DFT results

monoclinic Bi1 Ca2 N1 Zn1 in P21/m, #11 by MACE-MPA-0 (machine-learned potential) (remark: doubtful: it relaxed to a cell whose proportions differ from the given one's by over 8%) => formation energy -0.71 eV/atom
monoclinic Mo2 S2 Se1 Te1 in Pm, #6, ultrathin sheet, 2 layers by r²SCAN+D3(BJ) (remark: doubtful) => electron affinity χ 3.80 eV
orthorhombic Ag2 Si1 Te3(010) surface in Imm2, #44, 12.9 Å film by SCAN (remark: doubtful: it includes the strain energy of another functional's geometry) => surface energy σ 0.20 J/m2
orthorhombic La1 Pt2 Sc1 Zr1 in F222, #22 by r2SCAN => K_0 110 GPa
cubic C1 Hf2 Ru6 in Fm-3m, #225, neutral Ru-on-Hf antisite defect, 36-atom cell by LDA => electronic DOS in a window of about ±0.4 eV centered on the Fermi energy 0.901 states/eV per atom
tetragonal Nb1 O10 V1 W2 in P4mm, #99 by CAM-B3LYP (remark: doubtful) => calculated max. energy gap near E_F 3.783 eV
CaCu2SiSe4 in I222 by PET-OMat-S+D3(BJ) (machine-learned potential) => formation energy -0.65 eV/atom
tetragonal La2 Mg5 Y1 in I4/mmm, #139 by PBEsol => electronic DOS in a window of about ±0.2 eV centered on the Fermi energy 0.947 states/eV per atom, VRH shear modulus G 15.86 GPa, Young's modulus E in the Hill approximation 41.71 GPa, elastic modulus C11 69.93 GPa, elastic modulus C12 4.71 GPa, elastic modulus C13 36.43 GPa
CoPtF6 in R-3, (10-10) surface, 7.2 Å film by r2SCAN => avg. NN distance r_NN 1.885 Å, distance between the top and bottom atomic planes of the slab 8.666 Å, shortest interatomic contact 1.725 Å
cubic Al5 S8 in F-43m, #216 by SevenNet-0 (machine-learned potential) => average volume per atom 18.9 Å3/atom
tetragonal Ca1 Co1 Ni1 Si2 in I-4m2, #119, neutral Ni-on-Si antisite defect, 25-atom cell by r2SCAN => mean radial shift ⟨Δr⟩ of the defect's first neighbours (negative if inward) -0.007 Å, maximum host-atom displacement 0.058 Å
tetragonal Al2 S4 Sr1 in I422, #97 by LDA => VRH shear modulus G 30.08 GPa, Young's modulus E in the Hill approximation 74.91 GPa, elastic modulus C11 79.10 GPa, elastic modulus C12 27.04 GPa, elastic modulus C13 25.40 GPa, elastic modulus C33 138.8 GPa
PbCdSTe in R3m by PET-OMat-S (machine-learned potential) => K_0 47 GPa
Pb5Se4Te in I4/mmm, neutral Pb vacancy (next to 2 Se and 4 Te), 30-atom cell by r2SCAN => mean radial shift ⟨Δr⟩ of the defect's first neighbours (negative if inward) 0.050 Å, maximum host-atom displacement 0.881 Å
trigonal As1 Ba2 H2 Mg2 P1 in P31m, #157 by r2SCAN => formation energy -0.98 eV/atom
triclinic K1 Sb2 Se4 in P-1, #2, Br at the Se position (site 1 of 4), 1 in 16 by PBEsol => energy of substitution -0.14 eV
orthorhombic O4 Ti1 V1(010) surface in Imm2, #44, 5.6 Å film by PBEsol => avg. NN distance r_NN 1.830 Å, distance between the top and bottom atomic planes of the slab 4.539 Å, shortest interatomic contact 1.735 Å
tetragonal Bi1 O1 S2 Te1 in P4/nmm, #129 by PBEsol => K_0 78 GPa
trigonal In2 Mg1 Sc3(10-10) surface in P-3m1, #164, 4.3 Å film by r²SCAN+D3(BJ) => electronic DOS in a window of about ±0.2 eV centered on the Fermi energy 0.997 states/eV per atom
orthorhombic Cu1 Ir2 La2 in Immm, #71 by optB88-vdW => electronic DOS in a window of about ±0.2 eV centered on the Fermi energy 0.619 states/eV per atom
rhombohedral Au3 Ni8 Sc1 in R3m, #160, neutral Ni monovacancy (site 2 of 4), 36-atom cell, from the pure elements by r²SCAN+rVV10 (remark: doubtful: it includes the strain energy of another functional's geometry) => formation enthalpy 1.16 eV
hexagonal Mn3 Nb2 Si1 in P63/mmc, #194 by LDA (remark: doubtful: it includes the strain energy of another functional's geometry) => formation energy -0.38 eV/atom
Zn2SiO4-II, Cr at the Zn position, 1 in 12 by PBEsol+DMFT => largest long-lived d-shell local moment in the paramagnetic state 3.884 Bohr magnetons, largest equal-time local magnetic moment of any d shell 3.925 Bohr magnetons
monoclinic S1 Se3 Zn4 in Cm, #8, neutral Se monovacancy (site 2 of 3), 32-atom cell by LDA => calculated max. energy gap near E_F 1.931 eV, calculated energy of the lowest unoccupied state relative to the highest occupied state 1.931 eV